| Crystal | System | Method | Remark | Result |
|---|---|---|---|---|
| Rh(cyclo[CCH2CH2CHCHCH2CH2CH])/Rh(211) with a preadsorbed O coverage of 15.0 atoms nm⁻² | lateral cell area: 1.07 nm² | RPBE//rev-vdW-DF2 | the same calculation in rev-vdW-DF2 missed its lab check on clean surfaces; the surface itself rearranges; the search may have missed a lower arrangement of the layer; the clean surface was searched harder than the layer | adsorption energy difference from the bare surface (positive if weaker) 1.04 eV |
| thermal ALD of W on W(110) from WOF4, then CH3CH(CH3)OH | doses: 10 Pa for 2 s then 100 Pa for 10 s, with 5 s purges | a mean-field microkinetic model on optB88-vdW//rev-vdW-DF2 (worse than guessing on published processes) | this model missed its lab check; saturation is unsure, as dense layers rebuild the surface; no growth of W, with solid C favoured; that may be false, as this functional puts deposition too far uphill; the outcome rests on a by-product's vapour pressure, which is very unsure | net W GPC at 200 °C 0.00 atoms/nm² |
| amorphous InGaZnO4 (cooled at 270 K/ps) | O atom (bonded to 1 In and 2 Zn; 2.75 Å from the defect) at an O vacancy holding one H (charge -1; as H on metal; the missing O was bonded to 1 In, 1 Ga and 2 Zn; nearest metals Ga at 1.7 Å, Zn at 1.9 Å, In at 2.1 Å, Zn at 2.2 Å and Zn at 3.4 Å) | HSE06 on r2SCAN geometries | such values missed their lab check; a learned potential made the glass; metals trap two of the electrons, and in HSE06 such forms are almost never as stable as charge +1 | NQCC C_Q for ¹⁷O 3.00 MHz |
| hexagonal La2O3 | complex formed by a substitutional Al impurity at the La site and a substitutional Si impurity at the La site (Al_La–Si_La), charge -1, C1 symmetry, local vibrational mode: the highest of 7, mainly a stretch of O-Al | RPBE at r2SCAN's lattice | its lab check passed, but had no case like this; the structure may be metastable in r2SCAN | harmonic wavenumber 694 cm^-1 |
| wurtzite ZnO | complex formed by a substitutional Ag impurity at the Zn site and a substitutional N impurity at the O site (Ag_Zn–N_O), charge 0, C1 symmetry, atom: the defect's N, with 3 Zn and 1 Ag as neighbours | HSE06 at r2SCAN's lattice | - | Einstein frequency along the stiffest axis (all other atoms fixed, 72-site supercell, single k-point) 508 cm^-1 |
| amorphous Zn2SiO4 | reaction Si-O + H2 → Si-H + H-O of one molecule with one Si-O bond, at one 1.6 Å bond picked for a low transition state, with the attacked Si bonded to 4 O, and the leaving O to 1 Si and 1 Zn at an angle of 109° to the bond | transition-state theory on r2SCAN+rVV10 | not checked against measurements; a learned potential made the glass; may be several orders of magnitude too high; the search is unsure in glasses with a metal; reducing the cations instead may be far more favourable; the highest of 2 saddles; rough, as the saddle's unstable mode wasn't resolved; a higher saddle may lie on the way; no tunnelling or back reaction | log10 of the rate in s⁻¹, normalized per bond, at the equilibrium gas loading for 1 bar and 25 °C -15.0 |
| amorphous InGaO_x (In/Ga = 3/1) | O atom (bonded to 4 In; 3.45 Å from the defect) at an O vacancy (charge 0; the missing O was bonded to 3 In; nearest metals In at 1.6 Å, In at 2.2 Å, In at 2.6 Å, In at 2.8 Å and Ga at 3.0 Å) | r2SCAN | not checked against measurements; a learned potential made the glass; with the core hole its sign may differ | O 1s XPS binding energy shift (initial-state approximation) referenced to the mean of all O sites in the defect-free film 0.36 eV; defect-induced initial-state shift in the O 1s binding energy of the same atom 0.09 eV |
| HfF4(100) with one added HfF4 unit | reaction Hf(OCH3)* + F* + Si(CH3)3(OCH3)(g) → Hf(OCH3)2* + SiF(CH3)3(g) at the added Hf atom (originally bonded to 6 F), 1.52 nm² cell | HSE06-D3(BJ)//r2SCAN+rVV10 | not checked against measurements | reaction energy ΔE for taking up the ligand -0.47 eV |